Relaxed structures from a DFT study of these cases:
- an O vacancy with added 2 H near the interface of amorphous SiO2 on amorphous InGaZnO4 (model 2)
- an O vacancy near the interface of amorphous SiO2 on amorphous InGaZnO4 (model 2)

They can include metastable forms and reference structures, such as a clean host or a free molecule. Learned potentials proposed many of the starting structures, and made any amorphous part.

A periodic cell (Ga20In20O149Si35Zn20, charge -2), relaxed in r2SCAN:
244
Lattice="11 0 0 0 11 0 0 0 26.7144" pbc="T T T"
O 7.011 1.514 0.139
In 8.403 5.911 0.139
In 0.023 9.048 0.093
Zn 9.024 1.157 0.211
O 3.515 9.083 0.185
O 7.232 4.034 0.518
Zn 10.686 3.557 0.604
O 6.693 7.046 0.767
O 6.806 9.64 0.973
O 9.759 10.551 0.989
Ga 2.565 10.564 1.114
Zn 2.67 7.592 1.272
O 9.721 7.774 1.258
Zn 6.068 0.432 1.412
Zn 2.33 2.57 1.708
O 3.937 6.232 1.67
O 4.239 0.076 1.819
O 9.512 2.418 1.762
O 1.432 9.216 1.812
O 0.994 4.079 2.003
O 9.048 5.327 2.096
O 1.611 0.874 2.152
In 8.495 9.196 2.268
Zn 10.546 0.737 2.429
Zn 10.673 6.533 2.377
In 7.844 3.424 2.539
In 5.684 6.667 2.589
O 3.576 3.341 2.875
O 1.462 6.84 2.908
O 6.535 1.843 3.152
In 2.803 5.228 3.162
O 7.447 7.614 3.46
Ga 4.499 10.216 3.455
O 8.887 10.796 3.523
O 6.689 5.025 3.601
Ga 1.582 8.582 3.632
O 3.49 8.707 3.678
In 0.009 3.61 3.784
Ga 8.444 5.952 3.841
O 6.303 10.149 3.754
Zn 4.764 2.333 3.961
O 0.102 1.627 4.216
Zn 1.865 0.821 4.263
Ga 7.303 0.621 4.413
O 9.066 4.049 4.368
O 4.381 6.223 4.417
O 10.028 6.723 4.403
O 3.808 0.594 4.479
O 0.864 10.005 4.604
O 1.526 4.619 5.033
Zn 10.039 0.095 5.123
Zn 6.831 8.643 5.105
Ga 5.679 5.095 5.289
O 4.535 3.573 5.547
Ga 3.659 7.673 5.456
O 1.746 7.76 5.519
O 8.571 1.344 5.59
O 4.97 8.973 5.942
Ga 2.726 3.57 6.081
In 0.212 6.298 6.09
O 6.59 6.703 6.086
O 8.229 9.572 6.096
O 6.124 0.936 6.168
O 2.287 1.76 6.24
In 8.978 3.233 6.378
O 6.985 4.199 6.378
Ga 1.024 9.458 6.447
In 4.252 0.024 6.484
O 10.908 10.947 6.916
O 9.487 5.292 7.1
O 3.91 6.655 7.057
Zn 7.811 0.369 7.246
Zn 6.078 2.656 7.209
O 2.627 9.841 7.241
Ga 7.671 5.775 7.292
Ga 0.821 1.465 7.387
O 10.826 3.002 7.376
O 10.813 8.275 7.399
Zn 5.525 7.711 7.469
Ga 9.008 8.816 7.544
O 2.751 4.064 7.84
O 7.997 2.232 8.078
O 1.012 6.062 8.188
O 8.144 7.389 8.327
Ga 2.904 5.873 8.352
O 4.342 0.568 8.544
Zn 10.877 4.495 8.626
Zn 3.274 2.463 8.823
O 8.355 10.112 8.774
O 5.325 3.032 8.932
O 7.083 5.255 9.036
O 5.381 8.736 9.008
O 1.58 1.427 9.062
In 3.482 9.651 9.143
Ga 0.594 7.763 9.189
O 2.503 7.716 9.612
Ga 8.54 2.664 9.761
Ga 8.647 6.134 9.783
Ga 5.556 4.605 9.852
O 4.013 5.646 9.863
O 0.473 9.532 9.944
Zn 9.835 10.557 9.983
O 9.42 4.349 10.077
O 9.88 1.487 10.249
O 10.251 7.054 10.215
In 7.043 8.962 10.195
In 5.189 1.234 10.366
Ga 0.646 1.95 10.537
O 3.633 2.596 10.791
O 7.212 2.012 10.939
O 0.969 3.735 10.977
O 7.809 7.137 11.121
O 3.461 10.536 11.055
Ga 3.536 7.046 11.151
O 6.07 10.526 11.353
Ga 2.721 3.888 11.643
O 8.779 9.744 11.564
O 5.875 4.74 11.713
In 1.526 9.972 11.679
O 5.154 7.833 11.798
O 0.919 0.939 12.028
Zn 10.423 4.467 12.074
In 9.642 7.85 12.209
In 7.692 0.394 12.331
O 2.893 5.645 12.304
O 2.645 8.246 12.406
Zn 6.742 3.27 12.469
In 6.516 6.506 12.644
In 4.439 9.643 12.724
O 10.734 6.186 12.841
O 8.597 3.581 12.923
Zn 1.414 6.908 13.239
O 0.268 9.008 13.299
O 2.96 3.256 13.383
O 6.289 1.727 13.509
In 1.542 1.746 13.835
O 10.858 3.029 13.802
O 8.147 7.357 13.755
O 2.336 10.607 13.868
O 9.052 1.001 13.965
Si 9.322 2.739 14.085
In 3.518 4.99 14.295
O 5.583 10.408 14.28
O 5.329 6.137 14.408
Si 1.092 9.773 14.487
Si 5.694 0.927 14.804
O 8.78 9.521 15
O 0.103 10.912 15.103
O 2.211 6.383 15.154
Si 9.499 10.932 15.2
O 4.268 1.482 15.335
Si 8.217 7.988 15.254
O 8.647 2.977 15.543
O 4.072 8.148 15.615
O 1.813 2.377 15.745
Si 5.362 7.169 15.699
O 6.665 8.073 15.747
O 1.489 8.814 15.705
O 6.698 1.215 16.067
Si 2.569 7.685 16.07
Si 3.3 2.384 16.246
O 3.997 3.945 16.222
O 9.071 7.158 16.309
O 9.141 0.62 16.601
Si 8.087 1.859 16.6
O 5.189 6.188 16.969
Si 4.75 4.729 17.485
O 2.584 7.553 17.668
O 3.273 1.986 17.798
O 8.299 5.128 17.885
O 5.99 3.868 17.97
Si 8.727 6.787 17.971
O 8.075 2.476 18.073
O 0.816 0.875 18.503
O 10.33 6.564 18.493
Si 7.517 3.925 18.56
O 3.7 4.884 18.677
Si 2.092 1.855 18.89
Si 2.668 7.991 19.224
O 1.49 3.286 19.334
O 9.926 9.863 19.392
O 3.045 9.549 19.454
Si 10.912 0.146 19.658
O 1.284 7.606 19.922
Si 10.925 6.734 19.961
O 3.797 7.137 19.986
O 2.941 1.159 20.088
O 7.489 3.922 20.186
Si 3.9 5.543 20.152
O 9.984 1.267 20.401
O 0.225 5.265 20.627
Si 2.615 10.654 20.573
Si 1.356 4.115 20.725
O 5.366 5.31 20.701
O 1.02 10.578 20.708
Si 9.378 9.128 20.784
O 9.948 7.632 20.908
O 2.763 4.86 21.07
O 7.78 9.178 21.103
Si 6.57 4.507 21.384
Si 9.405 0.782 21.848
O 1.087 2.981 21.847
O 7.781 0.698 21.941
O 9.871 10.201 21.963
O 3.264 10.456 22.006
O 5.887 3.314 22.236
O 7.367 5.532 22.311
Si 7.3 10.162 22.324
O 5.718 9.96 22.433
O 10.024 1.756 22.97
Si 4.43 10.677 23.076
Si 0.492 2.405 23.223
O 4.856 1.197 23.376
O 9.652 5.154 23.444
O 8.71 7.547 23.431
Si 5.32 2.716 23.607
Si 8.259 5.992 23.576
O 7.919 9.941 23.814
O 1.376 1.301 24.03
O 3.97 3.458 24.172
O 0.506 3.608 24.279
O 0.981 6.115 24.285
O 3.88 10.021 24.433
Si 10.805 5.024 24.541
Si 8.873 8.788 24.456
O 6.484 2.894 24.731
O 3.27 7.431 24.814
O 10.354 9.19 24.867
O 7.565 5.724 24.977
Si 2.104 6.458 25.398
Si 4.018 8.751 25.414
O 5.607 8.468 25.48
Si 1.221 1.323 25.662
Si 3.481 3.591 25.712
O 2.786 5.034 25.905
O 8.157 8.341 25.861
O 10.251 5.018 26.081
O 10.79 1.874 26.185
O 2.389 2.434 26.234
O 1.572 10.871 26.259
Si 6.393 2.965 26.357
O 4.782 3.226 26.643
O 1.338 7.213 26.597
Si 6.73 8.422 26.614

A periodic cell (Ga20H2In20O149Si35Zn20, charge +4), relaxed in r2SCAN:
246
Lattice="11 0 0 0 11 0 0 0 26.7144" pbc="T T T"
O 4.667 3.156 0.027
In 10.926 8.968 0.012
O 6.898 1.423 0.146
In 8.256 5.812 0.078
O 3.389 9.117 0.089
O 7.194 3.911 0.574
Zn 10.638 3.584 0.721
O 6.493 6.886 0.709
O 9.548 10.51 0.795
Zn 5.729 0.145 0.904
O 6.634 9.467 0.904
Ga 2.445 10.509 1.146
Zn 2.621 7.57 1.25
O 9.686 7.816 1.29
O 4.094 0.111 1.835
Zn 2.338 2.543 1.786
O 3.853 6.224 1.766
O 1.383 9.181 1.88
Zn 10.445 0.627 2.15
O 9.684 2.48 2.126
O 1.006 4.065 2.111
O 8.972 5.373 2.078
In 8.388 9.207 2.162
O 1.42 0.889 2.295
Zn 10.654 6.574 2.361
In 7.868 3.505 2.599
In 5.629 6.658 2.619
O 1.426 6.825 2.991
O 3.441 3.274 3.129
In 2.736 5.214 3.25
O 6.573 2.078 3.395
O 7.384 7.688 3.392
O 9.005 10.831 3.396
Ga 4.517 10.327 3.502
O 6.717 5.115 3.704
Ga 1.633 8.559 3.677
In 10.99 3.371 3.784
Ga 8.439 6.063 3.82
O 3.536 8.794 3.769
O 6.336 10.275 3.765
Zn 4.801 2.41 4.142
Zn 1.835 0.748 4.24
Ga 7.468 0.695 4.217
O 9.144 4.117 4.383
O 10.002 6.837 4.392
O 4.387 6.259 4.499
O 3.771 0.64 4.592
O 0.866 9.983 4.682
O 0.354 1.768 5.065
Zn 6.887 8.708 5.062
O 1.504 4.603 5.198
Zn 10 10.887 5.151
Ga 5.711 5.204 5.391
Ga 3.755 7.721 5.543
O 8.599 1.323 5.571
O 1.839 7.734 5.557
O 4.567 3.676 5.734
O 8.455 9.547 5.885
In 0.231 6.303 6.018
O 5.091 9.01 6.005
O 6.712 6.824 6.11
Ga 2.789 3.667 6.224
In 8.896 3.315 6.291
O 6.077 1.034 6.476
O 6.967 4.289 6.5
Ga 1.161 9.412 6.486
In 4.295 0.012 6.576
O 2.514 1.865 6.705
O 9.544 5.346 6.973
Ga 0.699 1.581 7.063
O 10.985 10.875 7.053
Zn 7.799 0.478 7.233
O 4.143 6.651 7.178
Ga 7.799 5.89 7.275
O 2.777 9.676 7.286
Zn 6.048 2.762 7.402
O 10.925 8.267 7.408
Ga 9.16 8.882 7.395
Zn 5.703 7.83 7.558
O 10.607 2.988 7.729
O 8.022 2.355 8.092
O 2.688 4.085 8.074
O 1.213 6.18 8.14
O 8.335 7.54 8.345
Ga 3.105 5.938 8.472
O 8.692 10.306 8.545
Zn 0.628 4.402 8.627
O 4.183 0.496 8.682
Zn 2.995 2.108 8.738
O 7.167 5.472 9.02
O 1.147 1.303 9.064
O 5.622 8.882 9.117
Ga 9.244 2.947 9.245
Ga 0.753 7.741 9.158
Zn 10.571 10.798 9.172
O 5.492 2.924 9.281
In 3.573 9.528 9.256
O 2.784 7.539 9.699
Ga 8.762 6.315 9.789
O 1.009 9.524 9.769
Ga 5.879 4.581 9.936
O 9.632 4.604 9.976
O 4.092 5.352 10.117
In 7.454 9.281 10.051
O 10.523 7.052 10.342
In 5.128 1.097 10.431
O 9.84 1.692 10.475
Ga 0.701 2.071 10.673
O 1.194 3.908 10.659
O 3.326 2.289 10.824
O 6.836 0.138 10.972
O 7.945 7.338 11.136
O 9.302 9.833 11.129
Ga 3.081 4.134 11.228
O 3.77 10.434 11.276
Zn 10.95 5.241 11.438
Ga 3.564 7.009 11.365
O 6.414 4.652 11.674
In 1.606 10.009 11.706
In 8.611 0.669 11.972
O 1.139 1.032 12.082
O 5.163 7.662 12.078
O 2.549 5.682 12.298
In 9.671 8.147 12.268
O 2.633 8.261 12.475
Zn 6.002 3.098 12.74
In 6.774 6.42 12.7
O 4.089 3.685 12.81
O 7.894 2.518 12.878
In 2.97 1.653 12.966
O 10.62 6.363 12.958
In 4.383 9.374 13.104
O 5.114 1.391 13.278
O 10.423 3.221 13.3
O 0.373 9.156 13.33
Zn 1.329 7.077 13.436
H 9.352 5.576 13.515
O 8.514 5.003 13.572
Si 8.876 3.414 13.808
O 8.159 7.683 13.796
O 2.5 10.643 13.849
O 8.847 10.876 13.818
H 0.125 2.985 13.926
In 3.458 5.01 14.222
O 5.444 6.027 14.447
O 2.227 2.893 14.544
Si 1.181 9.961 14.546
O 5.504 10.212 14.576
Si 5.374 0.788 14.81
O 2.202 6.406 15.163
Si 9.511 10.643 15.236
O 0.122 10.947 15.231
O 8.698 3.064 15.385
Si 8.292 7.87 15.384
O 6.586 1.543 15.574
O 4.184 8.018 15.623
O 1.675 8.893 15.646
O 4.04 1.275 15.656
O 9.227 9.108 15.747
Si 5.444 6.993 15.773
Si 3.014 2.493 15.905
O 6.802 7.82 16.016
Si 2.644 7.698 16.091
O 3.885 3.917 16.161
O 9.039 6.578 16.159
Si 8.002 1.884 16.289
O 8.909 0.581 16.391
O 5.166 6.037 17.044
O 2.05 2.253 17.128
Si 4.58 4.609 17.495
Si 9.088 5.96 17.594
O 2.568 7.527 17.676
O 7.936 2.395 17.825
O 5.744 3.644 17.997
O 7.987 4.981 18.07
O 0.235 0.876 18.39
O 10.252 6.343 18.538
Si 1.524 1.86 18.592
Si 7.228 3.595 18.606
O 3.491 4.769 18.644
O 1.092 3.228 19.337
Si 2.577 7.914 19.262
O 2.701 1.088 19.407
O 9.689 9.761 19.449
O 2.966 9.449 19.521
Si 10.604 0.103 19.668
O 1.115 7.56 19.844
O 3.609 6.968 20.049
Si 10.836 6.643 20.082
O 7.273 3.573 20.202
Si 3.736 5.368 20.153
Si 2.479 10.767 20.344
O 9.706 1.175 20.503
O 5.234 5.098 20.621
O 0.887 10.652 20.566
O 0.104 5.203 20.745
Si 1.174 3.966 20.776
O 9.723 7.515 20.837
Si 9.204 9.05 20.861
O 2.624 4.638 21.058
O 7.609 9.068 21.151
Si 6.383 4.279 21.396
O 3.19 10.94 21.769
O 0.918 2.825 21.886
Si 9.226 0.659 21.969
O 9.753 10.081 22.028
O 7.609 0.567 22.08
O 7.268 5.297 22.249
O 5.656 3.152 22.284
O 5.479 9.888 22.356
Si 7.068 10.035 22.365
Si 4.217 10.672 22.98
O 9.88 1.615 23.09
Si 0.349 2.282 23.289
O 8.558 7.363 23.385
O 9.529 4.993 23.47
Si 8.113 5.802 23.54
O 4.778 1.044 23.622
Si 5.167 2.598 23.703
O 7.68 9.727 23.844
O 1.232 1.204 24.14
O 3.548 9.816 24.177
O 3.813 3.339 24.265
O 0.402 3.499 24.336
O 0.838 6.017 24.348
Si 8.7 8.597 24.422
Si 10.677 4.909 24.575
O 6.353 2.859 24.791
O 10.171 9.049 24.826
O 7.397 5.551 24.937
O 3.145 7.291 24.855
Si 3.837 8.692 25.3
Si 1.97 6.353 25.449
O 5.444 8.46 25.398
Si 1.058 1.298 25.755
Si 3.353 3.512 25.799
O 8.011 8.104 25.845
O 2.636 4.94 26.011
O 10.123 4.929 26.124
O 10.626 1.869 26.304
O 2.261 2.352 26.372
Si 6.276 2.912 26.407
O 1.346 10.841 26.393
Si 6.549 8.243 26.531
Zn 8.846 1.05 26.644
O 1.234 7.156 26.652

A periodic cell (Ga20H2In20O149Si35Zn20, charge +4), relaxed in r2SCAN:
246
Lattice="11 0 0 0 11 0 0 0 26.7144" pbc="T T T"
O 4.673 3.17 0.041
In 10.932 8.986 0.001
In 8.26 5.821 0.063
O 3.398 9.154 0.072
O 6.904 1.439 0.16
O 7.2 3.93 0.575
Zn 10.647 3.61 0.728
O 6.496 6.898 0.694
O 9.562 10.534 0.786
Zn 5.734 0.15 0.906
O 6.659 9.484 0.89
Ga 2.447 10.539 1.141
Zn 2.63 7.611 1.254
O 9.695 7.847 1.289
O 4.095 0.139 1.827
Zn 2.344 2.572 1.806
O 3.859 6.262 1.762
O 1.385 9.211 1.871
Zn 10.451 0.66 2.145
O 9.688 2.514 2.129
O 1.01 4.096 2.122
O 8.969 5.405 2.075
In 8.403 9.239 2.162
O 1.423 0.918 2.297
Zn 10.656 6.598 2.359
In 7.873 3.542 2.607
In 5.64 6.682 2.611
O 1.428 6.86 2.985
O 3.454 3.322 3.13
In 2.739 5.255 3.251
O 6.568 2.126 3.397
O 7.387 7.723 3.384
O 8.998 10.881 3.381
Ga 4.509 10.368 3.503
O 6.722 5.155 3.721
Ga 1.614 8.597 3.672
In 10.994 3.407 3.797
Ga 8.442 6.102 3.822
O 3.516 8.842 3.764
O 6.331 10.319 3.75
Ga 7.464 0.739 4.208
Zn 1.825 0.784 4.25
Zn 4.802 2.461 4.159
O 9.148 4.157 4.39
O 10.01 6.867 4.389
O 4.392 6.307 4.487
O 3.764 0.689 4.584
O 0.847 10.023 4.675
Zn 6.886 8.75 5.049
O 0.345 1.801 5.075
Zn 9.994 10.941 5.145
O 1.501 4.646 5.206
Ga 5.703 5.264 5.408
Ga 3.74 7.771 5.519
O 8.592 1.378 5.563
O 1.824 7.775 5.551
O 4.559 3.728 5.756
O 8.477 9.572 5.838
In 0.229 6.342 6.032
O 5.083 9.058 5.976
O 6.714 6.882 6.124
Ga 2.774 3.717 6.25
In 8.892 3.376 6.302
O 6.068 1.1 6.45
O 6.958 4.356 6.524
Ga 1.143 9.455 6.482
In 4.296 0.063 6.561
O 2.498 1.915 6.712
O 9.533 5.408 6.986
Ga 0.684 1.619 7.088
O 4.13 6.669 7.142
O 10.967 10.911 7.066
Zn 7.784 0.555 7.218
O 2.776 9.729 7.239
Ga 7.796 5.957 7.304
Zn 6.025 2.822 7.386
O 10.92 8.312 7.419
Ga 9.163 8.945 7.37
Zn 5.663 7.877 7.532
O 10.615 3.047 7.751
O 8.018 2.418 8.091
O 2.682 4.128 8.106
O 1.198 6.222 8.15
O 8.332 7.632 8.37
Ga 3.105 5.976 8.461
O 8.644 10.369 8.5
O 4.191 0.554 8.661
Zn 2.99 2.149 8.741
Zn 0.58 4.49 8.734
O 1.15 1.307 9.06
O 7.218 5.55 9.057
O 5.571 8.929 9.08
Ga 9.25 2.994 9.241
Ga 0.753 7.772 9.186
In 3.52 9.59 9.219
Zn 10.546 10.774 9.221
O 5.533 2.96 9.29
O 2.814 7.55 9.665
O 1.124 9.565 9.737
Ga 8.824 6.419 9.822
Ga 5.94 4.61 9.946
O 9.678 4.671 9.959
In 7.435 9.284 9.966
O 4.151 5.386 10.119
In 5.163 1.142 10.408
O 10.496 7.206 10.387
O 9.837 1.783 10.505
Ga 0.716 2.087 10.652
O 1.187 3.921 10.734
O 3.338 2.339 10.823
O 6.814 0.066 11.005
O 9.458 9.925 10.965
Ga 3.101 4.19 11.228
O 7.962 7.459 11.173
O 3.793 10.539 11.227
Ga 3.635 7.041 11.305
O 6.607 4.649 11.642
Zn 10.673 4.819 11.717
In 1.645 10.072 11.693
In 8.635 0.599 11.946
O 5.247 7.724 11.961
O 1.124 1.073 12.087
O 2.62 5.759 12.302
In 9.656 8.304 12.29
O 2.763 8.357 12.395
In 6.732 6.436 12.677
Zn 6.074 3.17 12.833
O 4.191 3.787 12.758
In 2.971 1.721 12.945
O 10.759 6.453 12.929
In 4.51 9.476 12.94
O 7.917 2.271 12.957
O 5.089 1.439 13.311
O 9.996 3.956 13.292
O 0.487 9.101 13.312
Zn 1.516 7.184 13.373
O 8.898 10.34 13.633
H 10.341 6.004 13.682
O 8.318 7.307 13.819
O 2.507 10.714 13.822
Si 8.709 3.32 13.927
O 7.432 4.444 14.14
In 3.473 5.023 14.225
O 5.34 6.218 14.419
O 2.384 2.988 14.542
Si 1.232 9.988 14.532
O 5.518 10.208 14.531
Si 5.356 0.78 14.81
H 7.21 4.611 15.062
O 2.274 6.506 15.146
Si 9.504 10.358 15.127
O 0.051 10.888 15.149
Si 8.382 7.636 15.392
O 8.88 2.748 15.451
O 6.573 1.525 15.582
O 4.045 1.228 15.706
O 9.425 8.809 15.682
O 1.757 8.987 15.676
Si 5.477 7.061 15.814
Si 3.107 2.521 15.914
O 4.24 8.089 15.912
O 6.887 7.834 15.956
O 8.721 0.21 16.236
O 4.056 3.898 16.153
O 8.978 6.311 16.235
Si 2.665 7.754 16.155
Si 8.024 1.641 16.299
O 5.408 5.978 17.021
O 2.093 2.329 17.11
Si 4.775 4.57 17.477
Si 9.232 5.78 17.688
O 2.437 7.504 17.72
O 7.975 2.077 17.868
O 5.954 3.602 17.941
O 8.355 4.623 18.21
O 0.272 0.906 18.357
Si 1.569 1.886 18.561
Si 7.375 3.348 18.647
O 3.661 4.729 18.601
O 10.34 6.41 18.565
O 1.134 3.241 19.333
Si 2.611 7.909 19.29
O 2.748 1.092 19.356
O 9.743 9.777 19.433
O 3.015 9.447 19.52
Si 10.65 0.127 19.641
O 3.713 6.957 19.974
O 1.2 7.564 19.992
Si 3.842 5.357 20.104
Si 10.897 6.665 20.139
O 7.284 3.376 20.241
Si 2.529 10.784 20.315
O 9.746 1.198 20.475
O 0.936 10.683 20.535
O 5.333 5.069 20.589
Si 1.24 3.983 20.768
O 0.146 5.203 20.762
Si 9.25 9.079 20.849
O 9.762 7.54 20.854
O 2.695 4.662 20.994
O 7.654 9.105 21.131
Si 6.426 4.197 21.39
O 3.237 10.972 21.74
Si 9.273 0.689 21.949
O 1.008 2.851 21.893
O 9.803 10.114 22.01
O 7.657 0.594 22.075
O 7.342 5.204 22.223
O 5.628 3.136 22.296
O 5.52 9.924 22.341
Si 7.11 10.062 22.353
Si 4.242 10.68 22.967
O 9.931 1.658 23.055
Si 0.402 2.311 23.284
O 8.53 7.35 23.357
O 9.58 5.013 23.463
Si 8.14 5.775 23.521
O 4.776 1.04 23.655
Si 5.158 2.596 23.725
O 7.721 9.734 23.826
O 1.256 1.221 24.146
O 3.556 9.797 24.133
O 3.807 3.344 24.282
O 0.443 3.519 24.34
O 0.873 6.035 24.351
Si 8.711 8.576 24.402
Si 10.713 4.928 24.581
O 6.35 2.864 24.802
O 10.19 8.999 24.805
O 7.421 5.521 24.916
O 3.18 7.293 24.87
Si 3.853 8.709 25.291
O 5.462 8.496 25.39
Si 1.994 6.37 25.463
Si 1.062 1.323 25.76
Si 3.356 3.526 25.818
O 8.019 8.093 25.826
O 2.646 4.955 26.032
O 10.143 4.951 26.123
O 10.629 1.898 26.3
O 2.263 2.369 26.389
Si 6.28 2.925 26.419
O 1.342 10.862 26.391
Si 6.564 8.258 26.522
Zn 8.85 1.081 26.656
O 1.25 7.182 26.654

A periodic cell (Ga20H2In20O149Si35Zn20, charge +4), relaxed in r2SCAN:
246
Lattice="11 0 0 0 11 0 0 0 26.7144" pbc="T T T"
O 4.657 3.177 0.045
In 10.906 8.992 0.012
In 8.261 5.818 0.074
O 3.388 9.135 0.079
O 6.896 1.447 0.162
O 7.19 3.931 0.591
Zn 10.647 3.603 0.708
O 6.498 6.893 0.697
O 9.54 10.541 0.81
Zn 5.728 0.149 0.88
O 6.634 9.476 0.894
Ga 2.437 10.528 1.133
Zn 2.616 7.597 1.241
O 9.672 7.859 1.303
O 3.855 6.252 1.745
O 4.091 0.127 1.81
Zn 2.333 2.553 1.778
O 1.38 9.201 1.873
O 9.697 2.5 2.112
O 1.019 4.088 2.088
O 8.997 5.389 2.065
Zn 10.43 0.64 2.183
In 8.373 9.254 2.184
O 1.414 0.902 2.287
Zn 10.654 6.61 2.347
In 7.885 3.506 2.609
In 5.634 6.676 2.601
O 1.423 6.848 2.982
O 3.427 3.292 3.127
In 2.737 5.24 3.22
O 6.587 2.1 3.428
O 7.386 7.703 3.388
O 8.981 10.864 3.432
Ga 4.526 10.327 3.465
O 6.734 5.132 3.668
Ga 1.629 8.582 3.667
O 6.343 10.279 3.737
In 0.014 3.401 3.767
Ga 8.454 6.084 3.799
O 3.535 8.804 3.752
Zn 4.8 2.427 4.101
Zn 1.854 0.771 4.226
Ga 7.408 0.717 4.335
O 9.173 4.144 4.374
O 10 6.873 4.397
O 4.402 6.268 4.477
O 3.789 0.646 4.551
O 0.87 10.008 4.675
O 0.396 1.81 5.056
Zn 6.897 8.723 5.052
Zn 10.022 10.926 5.142
O 1.52 4.648 5.165
Ga 5.744 5.213 5.349
Ga 3.759 7.729 5.519
O 1.841 7.757 5.548
O 8.661 1.352 5.593
O 4.603 3.696 5.716
O 8.421 9.592 5.934
In 0.245 6.33 6.011
O 5.1 9.01 5.986
O 6.727 6.82 6.09
Ga 2.809 3.721 6.186
O 6.162 0.989 6.31
In 8.955 3.327 6.285
O 7.025 4.284 6.429
In 4.329 0.018 6.52
Ga 1.164 9.433 6.478
O 2.591 1.908 6.639
Ga 0.785 1.615 7.046
O 9.584 5.357 6.981
O 0.011 10.923 7.039
Zn 7.856 0.468 7.244
Zn 6.066 2.745 7.239
Ga 7.829 5.888 7.242
O 4.129 6.67 7.152
O 2.785 9.717 7.256
O 10.926 8.303 7.408
Ga 9.154 8.884 7.418
Zn 5.713 7.812 7.527
O 10.641 2.986 7.729
O 2.656 4.138 8.027
O 8.005 2.338 8.101
O 1.194 6.225 8.163
O 8.328 7.534 8.354
Ga 3.082 5.978 8.451
O 4.282 0.493 8.611
O 8.718 10.291 8.6
Zn 3.164 2.212 8.65
Zn 0.585 4.465 8.693
O 1.318 1.313 8.966
O 7.215 5.418 8.955
O 5.354 2.936 9.06
O 5.634 8.839 9.095
Zn 10.622 10.841 9.093
Ga 9.29 2.889 9.204
Ga 0.734 7.77 9.19
In 3.617 9.555 9.201
O 2.804 7.595 9.687
Ga 5.857 4.543 9.793
Ga 8.785 6.271 9.78
O 0.978 9.559 9.789
O 9.684 4.556 9.94
O 4.094 5.374 10.06
In 7.437 9.196 10.068
O 10.472 7.109 10.346
In 5.161 1.157 10.384
O 9.957 1.603 10.374
Ga 0.863 2.03 10.566
O 1.213 3.883 10.696
O 3.364 2.319 10.798
O 6.798 0.093 10.959
Ga 3.101 4.181 11.229
O 7.95 7.219 11.164
O 3.831 10.492 11.219
Ga 3.672 7.025 11.307
O 9.196 9.776 11.259
O 6.438 4.533 11.488
Zn 10.684 4.696 11.697
In 1.692 10.032 11.687
In 8.618 0.65 11.87
O 1.173 1.044 12.04
O 5.309 7.66 11.965
In 9.691 8.027 12.215
O 2.636 5.757 12.285
O 2.8 8.337 12.434
In 6.757 6.214 12.723
O 4.105 3.732 12.784
O 7.947 2.26 12.898
Zn 6.069 3.22 12.894
O 10.832 6.339 12.943
In 4.57 9.407 12.941
In 2.983 1.705 12.957
O 5.101 1.46 13.342
O 9.983 3.962 13.293
O 0.431 9.066 13.257
Zn 1.546 7.152 13.38
H 10.426 5.806 13.655
O 8.312 7.385 13.803
O 2.458 10.68 13.833
Si 8.602 3.433 13.874
O 7.352 4.487 13.955
O 8.519 10.583 13.956
H 7.558 10.408 14.109
In 3.431 4.983 14.252
O 5.224 6.22 14.381
O 5.695 10.239 14.444
Si 1.157 9.947 14.485
O 2.35 2.907 14.574
Si 5.391 0.795 14.821
O 10.948 10.869 15.043
O 2.245 6.489 15.171
O 8.824 2.823 15.399
Si 8.339 7.629 15.385
Si 9.428 10.428 15.353
O 6.607 1.472 15.637
O 4.065 1.17 15.719
O 1.641 8.959 15.662
Si 5.391 7.052 15.767
O 4.189 8.151 15.817
O 9.286 8.872 15.781
Si 3.101 2.457 15.931
O 6.829 7.773 15.927
Si 2.628 7.775 16.138
O 4.013 3.856 16.168
O 9.026 6.354 16.205
Si 8.041 1.771 16.343
O 8.812 0.358 16.481
O 5.217 6.032 17.01
O 2.101 2.254 17.132
Si 4.689 4.591 17.48
Si 9.214 5.848 17.673
O 2.451 7.562 17.713
O 7.986 2.269 17.885
O 5.887 3.676 17.988
O 8.225 4.826 18.268
O 0.267 0.876 18.376
O 10.37 6.416 18.534
Si 1.554 1.866 18.587
O 3.58 4.726 18.617
Si 7.322 3.492 18.673
O 1.105 3.234 19.325
Si 2.597 7.925 19.296
O 2.725 1.098 19.414
O 9.72 9.765 19.438
O 3.007 9.456 19.557
Si 10.631 0.109 19.659
O 3.679 6.957 19.982
O 1.179 7.573 19.985
Si 3.788 5.356 20.115
Si 10.881 6.665 20.12
O 7.27 3.449 20.267
Si 2.504 10.782 20.357
O 9.727 1.184 20.484
O 5.275 5.074 20.612
O 0.91 10.664 20.563
O 0.112 5.201 20.746
Si 1.2 3.976 20.762
O 9.731 7.523 20.834
Si 9.219 9.063 20.85
O 2.647 4.662 21.014
O 7.623 9.09 21.133
Si 6.389 4.234 21.414
O 3.203 10.979 21.784
O 0.961 2.836 21.878
Si 9.245 0.675 21.954
O 9.769 10.095 22.014
O 7.629 0.584 22.071
O 5.621 3.141 22.308
O 7.279 5.259 22.253
O 5.492 9.919 22.344
Si 7.082 10.054 22.351
Si 4.228 10.683 22.989
O 9.905 1.637 23.065
Si 0.374 2.299 23.276
O 8.546 7.362 23.371
O 9.543 5.004 23.458
Si 8.119 5.796 23.534
O 4.78 1.038 23.675
Si 5.153 2.599 23.733
O 7.691 9.734 23.828
O 1.244 1.216 24.136
O 3.549 9.8 24.159
O 3.797 3.343 24.282
O 0.422 3.515 24.323
O 0.845 6.034 24.341
Si 8.701 8.597 24.408
Si 10.688 4.921 24.565
O 6.341 2.88 24.811
O 10.173 9.044 24.815
O 7.409 5.546 24.934
O 3.154 7.287 24.869
Si 3.841 8.694 25.297
O 5.449 8.47 25.393
Si 1.964 6.365 25.456
Si 1.052 1.31 25.748
Si 3.342 3.525 25.814
O 8.015 8.109 25.832
O 2.618 4.948 26.025
O 10.13 4.942 26.111
O 10.621 1.891 26.285
O 2.255 2.357 26.378
Si 6.268 2.933 26.427
O 1.331 10.851 26.384
Si 6.557 8.252 26.522
Zn 8.849 1.09 26.668
O 1.222 7.175 26.651
